According to LDA, CdFe2Y3 [P4/mmm, tetragonal] (in the unit cell of Y3Fe2Zn) has an electronic DOS in a window of about ±0.2 eV centered on the Fermi energy of 1.212 states/eV per atom, a spin polarization near EF of -27.26 % and a largest atomic spin magnetic moment of 0.292 μB.

According to PBEsol, I3Mg3P [Pm, monoclinic] has a ΔHf of -0.9 eV atom⁻¹.